According to PBEsol, NiPd (Pm-3m, cubic) (P = 1.5 GPa) has a mean Fermi velocity of 2.921 10⁵ m/s, a spin polarisation near the Fermi level of -44.57 %, an elastic constant C11 of 178.7 GPa, an elastic constant C12 of 205.6 GPa, an elastic constant C44 of 136.3 GPa and a largest spin moment on one atom of 0.677 μB.
At the PBEsol level, CuNi (Pm-3m, cubic) (P = 12 GPa) shows a mean Fermi velocity of 2.213 10⁵ m/s and a largest spin moment on one atom of 0.164 μB.
At the PW91 level, WC-type vanadium mononitride shows a mean Fermi velocity of 2.485 10⁵ m/s.
At the PBEsol level, HfMoN2 (P-3m1, trigonal) (remark: doubtful) shows a mean Fermi velocity of 3.798 10⁵ m/s.